gaseous HOI (name: hypoiodous acid) was studied in G0W0@ωB97X-D3(BJ)//ωB97X-D3(BJ), where its binding energy of the occupied level numbered 1 from the HOMO, degenerate sets counted once equals 9.9 eV, its binding energy of the occupied level numbered 2 from the HOMO, degenerate sets counted once equals 10.3 eV, its binding energy of the occupied level numbered 3 from the HOMO, degenerate sets counted once equals 13.4 eV, its binding energy of the occupied level numbered 4 from the HOMO, degenerate sets counted once equals 13.9 eV and its binding energy of the occupied level numbered 5 from the HOMO, degenerate sets counted once equals 17.0 eV. Within r2SCAN, an O atom (bonded to 2 Ga and 2 Zn; to 1 Ga and 2 Zn without the defect; 3.23 Å from the defect) at an O vacancy (charge 0; the missing O was bonded to 1 Ga and 2 Zn; nearest metals Zn at 1.3 Å, Ga at 1.6 Å, Ga at 2.8 Å, Zn at 2.9 Å and Zn at 3.4 Å) in amorphous mixed oxide of indium, gallium and zinc in the atomic proportions 1:3:6 (remark: not checked against measurements; a learned potential made the glass; with the core hole its sign may differ) is found to have an initial-state contribution to the O 1s binding energy shift from the average over O atoms in the defect-free film of -0.15 eV and an initial-state O 1s core-level binding energy shift relative to the same atom in the defect-free structure of 0.28 eV. the elementary step chd* → cyclo[CH₂CHCHCHCHCH]* + H* on Ru(0001) with coadsorbed PF₃ at 2.9 per nm² (1.02 nm² cell, chd: 1,3-cyclohexadiene) was studied in harmonic transition-state theory on RPBE//rev-vdW-DF2 (remark: any barrier to entering the layer is left out; may be too fast, as any rise to the separated fragments isn't counted), where its log10(reaction probability per collision from the gas) at 300 °C, site blocking by the layer ignored equals -4.4. A Sc-for-Si substitution paired with antisite Si on the C sublattice in 4H-carborundum (4H polytype, charge +3, Cs symmetry, local vibrational mode: the 2nd highest of 3, mostly of atoms other than the defect's Si, in a phonon gap) was studied in r2SCAN, where its fractional contribution to the mode kinetic energy from a C neighbour 1.88 Å away from the Si of the defect equals 0.33, its fraction of the mode's kinetic energy on a nearby C atom (larger contribution of 2 such atoms) equals 0.21, its fractional contribution to the mode kinetic energy from a C neighbour 1.89 Å away from the Si of the defect equals 0.10, its proportion of the vibrational mode's kinetic energy localised on one silicon atom 2.44 Å from the defect's silicon equals 0.05 and its modal KE fraction (nearby C, lower value of 2) equals 0.03. Within r2SCAN, an In atom (bonded to 6 O; 3.66 Å from the defect) at interstitial H (charge -1; as H on metal; nearest metals In at 1.8 Å, In at 2.0 Å, Ga at 2.9 Å, In at 3.1 Å and In at 3.3 Å) in amorphous InGaO_x (In/Ga = 3/1) (remark: not checked against measurements; a learned potential made the glass; usually not the lowest form at this charge; without the cell's charged background, about 0.2 eV higher per unit of positive charge; with the core hole its sign may differ) is found to have an initial-state contribution to the In 1s binding energy shift from the average over In atoms in the defect-free film of -0.38 eV and an initial-state In 1s core-level binding energy shift relative to the same atom in the defect-free structure of 0.03 eV. AlSb (F-43m) with S on 6.25% of the Sb sites (1.1×10²¹ cm⁻³) (periodic array of neutral dopants, at the undoped r2SCAN+rVV10 lattice, no spin-orbit coupling) was studied in LAK on r2SCAN geometries (remark: not checked against measurements; its carriers are neither clearly free nor bound), where its Ec(L) − E_CBM in the undoped host equals 0.216 eV and its Γ-valley energy relative to the conduction band minimum in the undoped host equals 0.706 eV. A C atom (bonded to 1 C at 1.56 Å and 3 Si at 1.92 to 1.95 Å; 1.7 Å from the defect's centre; 2.4 Å into the 4H-SiC from the interface) at a Si vacancy (charge +1; spin moment 1 μB; 3.8 Å into the 4H-SiC from the interface) in a stack of SiO2 on 4H-SiC(11-20) was studied in PBEsol ΔSCF on HSE06 geometries (remark: atoms' shifts narrowly missed their lab check; one small model of the interface; atoms move off their sites), where its initial-state (IS) core-level shift ΔEIS of C 1s, with the mean binding energy inside defect-free 4H-SiC taken as zero equals 1.13 eV and its total minus initial-state C 1s core-level shift, both referenced to the mean line inside defect-free 4H-SiC equals -0.02 eV. Ti on Hf's site next to Zr on Hf's site in HfO2 (Pca21) (charge -1, spin 1/2, about C1 symmetry, nucleus: Ti with 7 O at 2.03 to 2.39 Å, part of the defect and with the most spin) was studied in PBEsol on HSE06 geometries (remark: not checked against measurements; the electron may be partly the host's own), where its quadrupole coupling constant eQV_zz/h for titanium-47 equals 50.8 MHz. Within rev-vdW-DF2 + harmonic transition-state theory, inward diffusion of B at the Si-terminated hexagonal MoSi2(10-11) surface (1.4 B atoms/nm², from its most stable site on the surface to that up to 2.15 Å deep) (remark: not checked against measurements) is found to have a log₁₀ rate constant (s⁻¹) at 200 °C of 0.7, a log₁₀ rate constant (s⁻¹) at 300 °C of 2.8 and a log₁₀ rate constant (s⁻¹) at 400 °C of 4.4. The etch step (*Ge)(*GeH)2Ge(OH) + H2O(g) + H2O(g) → (*Ge)(*GeH)Ge(OH)2 + *GeH2 + H2O(g) (H2O breaking the Ge-Ge chain bond, with a second H2O as the proton's relay) on H-terminated Ge(110) (one H per surface Ge atom) (computational cell spanning 1.36 nm² in the surface plane) was studied in r2SCAN+rVV10, where its ZPE(TS) − ZPE(adsorbed reactant) equals -0.16 eV, its zero-point energy correction to the TS energy with respect to the isolated reactants equals 0.04 eV, its zero-point energy correction to the co-adsorption energy of the two reactant molecules equals 0.20 eV and its zero-point contribution to ΔE_rxn from separated reactants to separated products equals 0.01 eV. Within RPBE//rev-vdW-DF2, the CoCl* → Co* + Cl* step on the (110) surface of CoSi₂ with mixed Co/Si termination (remark: the top lies below the separated reactants or products) is found to have an intrinsic activation energy of the surface step, from the adsorbed reactant of -0.02 eV. one Sc atom on a free-standing 1H-MoTe₂ monolayer with a top-bottom Te vacancy pair at the closest possible separation was studied in r2SCAN+rVV10 (remark: not checked against measurements; a trap on the path costs more to leave; leaving the opening costs more), where its through-sheet diffusion barrier from where the atom lands equals 0.84 eV.